Calculated properties

At the DFT (r2SCAN) level, Pt3Cu3Ga2 (#47) (lattice fixed to that of Ag3Cu3Ga2) shows a θ_D from the mean sound velocity of 258.1 K.

According to DFT (r2SCAN), Ti2CoRuGe2 (#26) has a θ_D from the mean sound velocity of 417.4 K.

According to DFT (PBEsol), PbB2ZrO6 (#148) has a θ_D from the mean sound velocity of 411.9 K.

At the DFT (PBEsol) level, W2Co3PtNi2 (Pmm2) shows a θ_D from the mean sound velocity of 412.4 K.

According to DFT (r2SCAN), LiCoC2O6 (#148) has a θ_D from the mean sound velocity of 684.0 K.

At the PET-MAD-S 1.6 (machine-learned potential) level, ordered In0.875Al0.125As0.25Sb0.75 (#6) shows a θ_D from the mean sound velocity of 212.2 K.

At the PET-OMAD-S (machine-learned potential) level, PtAg3 (#194) (relaxed from P63/mmc) shows a θ_D from the mean sound velocity of 180.1 K.

According to DFT (r2SCAN), ordered PbSe0.8Te0.2 (#87) has a θ_D from the mean sound velocity of 195.1 K.

According to DFT (PBEsol), CaB2Se4 (#66) (lattice fixed to that of CaB2S4) has a θ_D from the mean sound velocity of 376.6 K.

According to DFT (PBEsol), Al5Te6 (#12) has a θ_D from the mean sound velocity of 268.5 K.

At the MACE-MPA-0 (machine-learned potential) level, ordered Ga0.5Al0.5As0.25Sb0.75 (#5) shows a θ_D from the mean sound velocity of 262.1 K.

At the DFT (PBEsol) level, Na3ClBr2 (#164) shows a θ_D from the mean sound velocity of 238.3 K.

According to PBEsol+D3, Ca4As2HBr (R-3m) has a θ_D from the mean sound velocity of 284.5 K.

According to hybrid DFT (HSE06), AgAu3Al4O8 (#166) has a θ_D from the mean sound velocity of 445.5 K.

According to DFT (PBEsol), NiMoCl6 (#148) has a θ_D from the mean sound velocity of 333.0 K.

At the DFT (PBEsol) level, SrLaFeSnO6 (#7) (remark: not the ground state) shows a θ_D from the mean sound velocity of 472.3 K.

According to DFT (PBEsol), AlW5 (#12) has a θ_D from the mean sound velocity of 366.1 K.

According to DFT (PBEsol), MoMnFeZn (F-43m) has a θ_D from the mean sound velocity of 464.2 K.

At the WC level, ScInPbBr6 (#149) shows a θ_D from the mean sound velocity of 104.5 K.

At the DFT (PBEsol) level, MgHg2Be2S5 (#119) shows a θ_D from the mean sound velocity of 271.9 K.

At the DFT (PBEsol) level, Au9CuNi2 (#65) shows a θ_D from the mean sound velocity of 193.2 K.

At the DFT (PBEsol) level, Na2InAlS4 (I-4) shows a θ_D from the mean sound velocity of 228.0 K.

At the DFT (PBEsol) level, HfRhGa (Pnma) shows a θ_D from the mean sound velocity of 273.8 K.

According to MACE-MPA-0+D3(BJ) (machine-learned potential), ordered AlP0.6As0.4 (#5) has a θ_D from the mean sound velocity of 447.6 K.